Computed values

When the reaction O-H* + SiMe3(NMe2) + MeNH2 → O-SiMe3* + HNMe2 + MeNH2 (first ligand exchange) on OH-terminated α-cristobalite SiO₂(101), 4.9 single SiOH/nm² (in-plane supercell area 1.63 nm²) is calculated with rev-vdW-DF2//r2SCAN+rVV10 (remark: not checked against measurements), the ΔE_coads, both molecules before reaction, negative means bound is -1.72 eV, the reaction energy with both reactants and products at infinite separation is -0.78 eV, the energy change from the separated reactants to the separated products, at the energetically preferred site found is -0.94 eV, the reaction energy from separated reactants to adsorbed products, before desorption is -1.36 eV and the ΔE_des for release of both gas-phase products is 0.58 eV.